Q: What does r²SCAN give for Fe2SnS4 [I4]?
A: The ρ is 3.74 g cm⁻³, the decomposition energy (negative if stable) is 56 meV per atom and the cohesive energy is 3.96 eV/atom.
Experiment gives Fe2SnS4 (distorted inverse spinel, I41/a) a density of 4.32 g/cm³ (single crystal, X-ray density, X-ray diffraction).

Task: estimate the r2SCAN+U+rVV10 result for CsCoCl4 [I41/a].
Answer: ρ 2.84 g cm⁻³ and decomposition energy (negative if stable) 96 meV per atom